First-principles data

DFT-PBEsol gives a film with its surfaces parallel to the (100) planes of AsCuGa2Te2 (about 10 Å thick (on the ordered crystal's own axes)) an a of 4.151 Å, a b-axis length of 17.68 Å, a ⟨d_NN⟩ of 2.487 Å and a geometric thickness (center to center of the outermost atoms) of 8.883 Å.
MS1 predicts that the In3Mg2Pd2(100) surface (C2/m) (9.1 Å film) has a work function Φ of 3.93 eV.
DFT-r2SCAN gives V(Si)× (site 4 of 4) in Ni3Si4Ti (Pm) (32-atom cell) an electronic density of states near the Fermi level (within about 0.4 eV) of 0.508 states/eV per atom.
DFT-HSE06 predicts that the (10-11) surface of Ru4Ir (R-3m) (4.6 Å film) has a work function Φ of 5.10 eV.
HISS+SOC predicts that an atomically thin sheet of AsITe (P21/m) (2 layers) has an electron affinity (EA) of 4.40 eV.
MS1 gives Br6CaPb2 (C2/m) (remark: doubtful: it includes the strain energy of another functional's geometry) a formation enthalpy of -1.37 eV atom⁻¹.
DFT-r2SCAN gives the CdMgS2(110) surface (Pmc21) (14.1 Å film) an electron affinity (EA) of 3.74 eV.
AM05 gives AuNiPdSn2 (P3m1) an electronic density of states near the Fermi level (within about 0.4 eV) of 0.384 states/eV per atom.
AM05 gives Co(Ir) in Ir2TaZr (P4/mmm) (1 in 16) an electronic density of states near the Fermi level (within about 0.4 eV) of 0.746 states/eV per atom.
DFT-r2SCAN gives Tl(Hg) in HgS2SeZn2 (P3m1) (1 in 4) (remark: doubtful: the moment doesn't fit the electron count, so bands are partly filled on this k-mesh) a net spin magnetization integrated over the cell of 0.778 Bohr magnetons and a highest spin magnetic moment among all atomic sites of 0.157 Bohr magnetons.
DFT-HSE06 gives the Se5TeY5(100) surface (C2/m) (12.2 Å film) a theoretical VBM–CBM gap of 0.00 eV.
DFT-PBEsol predicts that a neutral Ge-on-In antisite in InNiGe (F-43m) (24-atom cell) has an electronic density of states near the Fermi level (within about 0.4 eV) of 0.380 states/eV per atom.
DFT-PBEsol gives Ga3LaZn (I-4m2) (remark: doubtful: it relaxed to a cell whose proportions differ from the given one's by over 8%) a volume per atom of 19.2 Å3/atom.
r2SCAN+SOC gives the Ni6RhW(100) surface (I4/mmm) (3.6 Å film) an electronic density of states near the Fermi level (within about 0.2 eV) of 1.162 states/eV per atom, a highest spin magnetic moment among all atomic sites of 0.713 Bohr magnetons and a maximum absolute site-resolved orbital moment m_orb of 0.063 Bohr magnetons.
rVV10 gives Se(P) in AsHfPZr (P-6m2) (1 in 8) an electronic density of states near the Fermi level (within about 0.4 eV) of 0.299 states/eV per atom.
PBEsol+DMFT gives the Co2LaP2(100) surface (P4/nmm) (8.0 Å film) a highest long-lived on-site d-electron moment in the paramagnetic (PM) phase of 0.279 Bohr magnetons, a highest instantaneous on-site magnetic moment of the d electrons of 1.443 Bohr magnetons and a mass enhancement m*/m of 1.344.